crystal, symmetry, system, functional, remark, result
HgBiAs, #156, -, DFT-PBEsol, -, electronic density of states near the Fermi level (within about 0.4 eV) 0.325 states/eV per atom
Mg5Y, #10, -, PBEsol+U, -, electronic density of states near the Fermi level (within about 0.4 eV) 0.621 states/eV per atom
MoPd2Ir, #63, -, DFT-PBEsol, -, electronic density of states near the Fermi level (within about 0.4 eV) 0.841 states/eV per atom; Voigt–Reuss–Hill shear modulus 100.9 GPa; Young's modulus E in the Hill approximation 269.6 GPa; maximum zone-centre vibrational frequency of the computational cell 232.4 cm-1; excess enthalpy over a mechanical mixture of P63/mmc MoIr3 and P63/mmc MoPd3 50.64 meV per atom; ν_VRH 0.336
NdRh2Pt3, #65, -, DFT-PBEsol, doubtful, electronic density of states near the Fermi level (within about 0.4 eV) 1.607 states/eV per atom
MnPt7, I4/mmm, -, DFT-r2SCAN, -, electronic density of states near the Fermi level (within about 0.4 eV) 0.999 states/eV per atom; largest atomic spin magnetic moment 4.273 μ_B
ZrSn3Te5Se3, P1, -, DFT-HSE06, -, electronic density of states near the Fermi level (within about 0.4 eV) 0.377 states/eV per atom
Ta2PtAl3, #194, on the lattice of Ta2NiAl3, mBEEF, -, electronic density of states near the Fermi level (within about 0.4 eV) 0.325 states/eV per atom
Zr4VWN6, #12, -, LDA+SOC, not the ground state, electronic density of states near the Fermi level (within about 0.4 eV) 0.470 states/eV per atom; largest atomic spin magnetic moment 0.977 μ_B; largest absolute orbital contribution to an atom's magnetic moment 0.044 μ_B
MgMoSe4, #15, +1.5% biaxial strain in the (010) plane, rVV10, -, electronic density of states near the Fermi level (within about 0.4 eV) 0.375 states/eV per atom; E(ε) − E(0) 2.492 meV per atom; mean in-plane stress σ∥ (positive = tensile) 1.049 GPa
Hg2OTe, Cm, -, DFT-r2SCAN, -, electronic density of states near the Fermi level (within about 0.4 eV) 0.102 states/eV per atom; maximum zone-centre vibrational frequency of the computational cell 392.6 cm-1
SnGe2C, #160, -, DFT-PBEsol, -, electronic density of states near the Fermi level (within about 0.4 eV) 0.093 states/eV per atom
TaVCu6Zn4, #139, -, DFT-PBEsol, -, electronic density of states near the Fermi level (within about 0.4 eV) 0.489 states/eV per atom
Ge3BiGaTe6, #160, -, vdW-DF3-opt1, -, electronic density of states near the Fermi level (within about 0.4 eV) 0.345 states/eV per atom
Zr6CB5, #123, -, DFT-PBEsol, -, electronic density of states near the Fermi level (within about 0.4 eV) 0.538 states/eV per atom; Voigt–Reuss–Hill shear modulus 94.14 GPa; Young's modulus E in the Hill approximation 240.1 GPa; second-order elastic constant C11 297.7 GPa; second-order elastic constant C12 163.0 GPa; second-order elastic constant C13 69.91 GPa
Sn3Sb2Se6, P-31m, -, LDA+SOC, -, electronic density of states near the Fermi level (within about 0.4 eV) 0.178 states/eV per atom
La4Pt4SbAs3, Imm2, -, DFT (LDA), -, electronic density of states near the Fermi level (within about 0.4 eV) 0.414 states/eV per atom
TaCr2, #141, -, DFT-HSE06, -, electronic density of states near the Fermi level (within about 0.4 eV) 0.611 states/eV per atom
Y5Pb2O12, #12, -, WC, -, electronic density of states near the Fermi level (within about 0.4 eV) 0.764 states/eV per atom
Ga2BiSbSe8, #65, -, DFT-r2SCAN, -, electronic density of states near the Fermi level (within about 0.4 eV) 0.667 states/eV per atom
TaNb2V2, #8, -, vdW-DF-cx, -, electronic density of states near the Fermi level (within about 0.4 eV) 1.496 states/eV per atom
YCuIn, #189, -, DFT-r2SCAN, -, electronic density of states near the Fermi level (within about 0.4 eV) 0.471 states/eV per atom
Ca6Ni3PdRh2, #71, -, r²SCAN+rVV10, -, electronic density of states near the Fermi level (within about 0.4 eV) 0.487 states/eV per atom; excess enthalpy over a mechanical mixture of Fm-3m Ca2NiPd and Fm-3m Ca2NiRh 2.425 meV per atom
HfTi5Mo2Ga4, #12, +2.4% biaxial strain in the (001) plane, DFT-HSE06, -, electronic density of states near the Fermi level (within about 0.4 eV) 0.364 states/eV per atom; E(ε) − E(0) 15.95 meV per atom; mean in-plane stress σ∥ (positive = tensile) 6.296 GPa
NbSn3Se8, #10, -, rVV10, -, electronic density of states near the Fermi level (within about 0.4 eV) 0.335 states/eV per atom; Voigt–Reuss–Hill shear modulus 17.12 GPa; Young's modulus E in the Hill approximation 44.24 GPa; ν_VRH 0.292
Ta3TiV2Cu2, #25, -, BEEF-vdW, -, electronic density of states near the Fermi level (within about 0.4 eV) 1.177 states/eV per atom; degree of spin polarisation around EF 4.91 %; largest atomic spin magnetic moment 0.386 μ_B; excess enthalpy over a mechanical mixture of P42/mmc Ti2VCu and P42/mmc Ta2VCu -11.64 meV per atom
ZrTi2N3, #155, -, r²SCAN+D3(BJ)-ATM, -, electronic density of states near the Fermi level (within about 0.4 eV) 0.338 states/eV per atom
FePtNi10, #12, -0.8% uniaxial strain along [010], MGGAC, -, electronic density of states near the Fermi level (within about 0.4 eV) 0.711 states/eV per atom; degree of spin polarisation around EF -61.23 %; largest atomic spin magnetic moment 3.264 μ_B
ZrSnSe4, #10, -, LDA (VWN), -, electronic density of states near the Fermi level (within about 0.4 eV) 0.320 states/eV per atom
HfNiGe, #62, -, vdW-DF2, -, electronic density of states near the Fermi level (within about 0.4 eV) 0.402 states/eV per atom
Au3Cu, Pm-3m, -, DFT-HSE06, -, electronic density of states near the Fermi level (within about 0.4 eV) 0.237 states/eV per atom
RuAsO4, #109, -, PBEsol+SOC, -, electronic density of states near the Fermi level (within about 0.4 eV) 0.391 states/eV per atom
Hf3TaSe6Te2, #10, -, DFT-r2SCAN, -, electronic density of states near the Fermi level (within about 0.4 eV) 0.282 states/eV per atom